1. C4 La3 Rh1(20-1) (C2/m): r²SCAN+rVV10 surface energy 1.2 J/m²
2. Li1 Ni1 Sn1(101) (Pnma), non-spin-polarized: r2SCAN surface energy 0.8 J/m²
3. Sr5Sn2O9 (P42/mnm), (001) surface, another cut: r2SCAN surface energy 0.8 J/m²
4. Mn1 Si2 Sm1(131) (Cmcm): r2SCAN surface energy 1.3 J/m²
5. Te4 Ti1(110) (P4/mcc): r²SCAN+rVV10 surface energy 0.3 J/m²
6. Al1 Ge1 Rh2(001) (P4/mmm): r2SCAN surface energy 0.7 J/m²
7. Ge1 S3 Si1(110) (P2<sub>1</sub>/c): r2SCAN surface energy 0.0 J/m²
8. La3 N1 Si1(221) (Pm-3m): r2SCAN surface energy 0.9 J/m²
9. Na1 S3 Th2(0001) (P6<sub>3</sub>/mmc): r2SCAN surface energy 0.5 J/m²
10. In14Ge6TeS28 (P-1), (001) surface: r2SCAN surface energy 0.2 J/m²
11. Mo3N4 (R-3m), (0001) surface: r2SCAN surface energy 1.6 J/m²
12. Ir1 Ni2 Ta1(110) (Cmcm), non-spin-polarized: r2SCAN surface energy 2.6 J/m²
13. Cs1 Sc1 Te2(10-14) (R-3m): r2SCAN surface energy 0.2 J/m²
14. Sc6Ni5 (Immm), (011) surface, no spin: r2SCAN surface energy 1.5 J/m²
15. Cs8 I6 Pd1(112) (P4/mmm): r²SCAN+rVV10 surface energy 0.2 J/m²
16. Cu2 Ir1 Rh1(001) (P4mm): r2SCAN surface energy 1.8 J/m²
17. Ag1 Al1 Ga1 K1 O4(10-1) (Pc): r2SCAN surface energy 1.0 J/m²
18. Ge1 Mo1 O4(110) (P2/c): r²SCAN+U surface energy 1.2 J/m²
19. Cl1 Ga1 S1(0001) (P-3m1): r²SCAN+rVV10 surface energy 0.1 J/m²
20. Al1 Nb2 Os4 Sc1(101) (P4/mmm): r2SCAN surface energy 3.3 J/m²
21. boron monoselenide(010) (Cmc2<sub>1</sub>): r²SCAN+rVV10 surface energy 0.6 J/m²
22. Os1 P4 Si2(011) (Cc): r2SCAN (remark: may be polar) surface energy 1.4 J/m²
23. Al2 Mo1 Ti1(213) (I4/mmm): r2SCAN surface energy 2.0 J/m²
24. Ba1 C3 Sr1(001) (Cm): r²SCAN+rVV10 (remark: may be polar) surface energy 0.7 J/m²
25. Cd14 Ge1 Te16(112) (Pmm2): r²SCAN+rVV10 (remark: may be polar) surface energy 0.4 J/m²
26. Ir1 O4 Sc1(10-2) (P2<sub>1</sub>/c): r2SCAN surface energy 1.4 J/m²
27. Ag3VTe4 (P-43m), (211) surface: r2SCAN (remark: may be polar) surface energy 0.4 J/m²
28. SnCl2 (P-3m1), (01-11) surface: r²SCAN+rVV10 (remark: perhaps lowered by a distortion) surface energy 0.0 J/m²
29. Gd1 H6 K2 Li1(110) (Fm-3m): r²SCAN+rVV10 (remark: may be polar) surface energy 0.6 J/m²
30. orthorhombic praseodymium aluminate(130): r2SCAN surface energy 1.7 J/m²
31. Mo2 N5 V1(043) (Cmcm): r²SCAN+rVV10 surface energy 1.0 J/m²
32. Li12Al13O26 (R-3), (01-12) surface: r2SCAN surface energy 1.4 J/m²